DFT results

restructured, hydroxylated h-La<sub>2</sub>O<sub>3</sub>(0001) surface bearing OH, after uptake of 6.7 HCl molecules per nm², reaction HCl(g) → HCl(surface, split or whole), simulation cell with a 1.20 nm² cross-section parallel to the surface
functional: rev-vdW-DF2//r2SCAN+rVV10
remark: not checked against measurements; a rebuilt layer, which a real surface needn't reach
mean ΔE<sub>rxn</sub> from 5.0 nm⁻² up to this coverage: -1.52 eV

gas-phase oxidative addition Rh(EtCp) + CH4 → RhH(EtCp)(CH3)
functional: PW6B95-D3(BJ)//ωB97X-D3(BJ)
remark: the same calculation in ωB97M-V missed its lab check on transition metals' reaction enthalpies
ΔH of reaction at 298 K: -51.9 kJ/mol